DFT results

anti-NiAs-type NbN, (11-20) surface, film 4.5 angstroms in thickness by r2SCAN+D3(BJ) => surface energy 3.24 J/m²